Calculated properties

compound & symmetry & system & theory & remark & result \\
\hline
HfNiSi$_{2}$ & Pmn2$_{1}$ & - & GGA-PBE & - & electronic DOS in a window of about ±0.2 eV centered on the Fermi energy 0.282 states/eV per atom \\
FeB-type SiTi(100) slab & Pnma & 6.5 Å thick film & GGA-PBE & doubtful & electronic DOS in a window of about ±0.2 eV centered on the Fermi energy 0.540 states/eV per atom \\
alpha-OSn & - & - & PBEsol+D3(BJ) & - & electronic DOS in a window of about ±0.2 eV centered on the Fermi energy 0.039 states/eV per atom \\
L11 PtCu & R-3m & (10-10) surface, 5.5 Å film & GGA-PBE & - & electronic DOS in a window of about ±0.2 eV centered on the Fermi energy 0.824 states/eV per atom \\
tetragonal H$_{2}$Ti(101) slab & - & 12.7 Å thick film & LDA (VWN) & - & electronic DOS in a window of about ±0.2 eV centered on the Fermi energy 0.572 states/eV per atom \\
Si$_{3}$Sn & Pmma & - & GGA-PBE & - & electronic DOS in a window of about ±0.2 eV centered on the Fermi energy 0.138 states/eV per atom \\
Ni$_{2}$STe & R3m & ultrathin sheet, layer count 4 & PBE+D3(BJ) & - & electronic DOS in a window of about ±0.2 eV centered on the Fermi energy 0.585 states/eV per atom \\
C$_{2}$GeSi$_{3}$(100) slab & I$\bar{4}$m2 & 4.9 Å thick film & GGA-PBE & - & electronic DOS in a window of about ±0.2 eV centered on the Fermi energy 0.314 states/eV per atom \\
Mn2AlAs & P21 & (100) surface, 14.1 Å film & GGA-PBE & - & electronic DOS in a window of about ±0.2 eV centered on the Fermi energy 0.692 states/eV per atom; spin polarization ratio near the Fermi energy -4.65 %; largest atomic spin magnetic moment 2.792 μB \\
anti-CdI2-type Ti2O & P-3m1 & (10-10) surface, 15.5 Å film & GGA-PBEsol & - & electronic DOS in a window of about ±0.2 eV centered on the Fermi energy 0.938 states/eV per atom \\
CGe$_{2}$Si$_{3}$ & I$\bar{4}$m2 & - & GGA-PBE & doubtful & electronic DOS in a window of about ±0.2 eV centered on the Fermi energy 0.027 states/eV per atom \\
AlGa & - & (10$\bar{1}$0) slab, parent-cubic {211} orientation, thickness of about 8 Å, with replacement of the outermost aluminum by zinc & GGA-PBEsol & doubtful & electronic DOS in a window of about ±0.2 eV centered on the Fermi energy 0.460 states/eV per atom \\
rock-salt InN & Fm-3m & (110) surface, 16.5 Å film & GGA-PBEsol & - & electronic DOS in a window of about ±0.2 eV centered on the Fermi energy 0.111 states/eV per atom \\
PdNiSi2 & Pmn21 & (100) surface, 8.5 Å film & GGA-PBE & - & electronic DOS in a window of about ±0.2 eV centered on the Fermi energy 0.430 states/eV per atom \\
PdSb$_{2}$(001) slab & Pa$\bar{3}$ & 9.7 Å thick film & rev-vdW-DF2 & - & electronic DOS in a window of about ±0.2 eV centered on the Fermi energy 0.429 states/eV per atom \\
Ag(111) slab & - & 12.0 Å thick film & r²SCAN+D3(BJ) & - & electronic DOS in a window of about ±0.2 eV centered on the Fermi energy 0.279 states/eV per atom \\